Simulation summary

the (20-23) twin boundary in WC-type WC was studied in LAK + Landauer transport (remark: the same calculation in r2SCAN missed its lab check on pure metals' clean boundaries), where its Sharvin-corrected specific resistance equals 5.99 fΩ m², its average electron reflection coefficient equals 55.5 % and its area-normalized Landauer conductance equals 0.09270 ×10¹⁵ S/m².